Computed values

Within GGA-PBEsol, the band of the umbrella of CH3 bonded to C (mixed with the wag of CH2 bonded to C and N; 4 modes per cell) at the reacting site before the step O-H* + O-Hf(NEtMe)3* → (O)2Hf(NEtMe)2* + HNEtMe (earlier: Hf(NEtMe)4 binds at O-H and loses NEtMe as HNEtMe) on amorphous SiO₂ surface with 4.1 OH groups per nm² (cell covering 1.5 square nanometres) (remark: such values missed their lab check in r2SCAN+rVV10; one small patch, and a learned potential made the glass) is found to have an intensity-weighted band center in the harmonic approximation of 1338 cm⁻¹.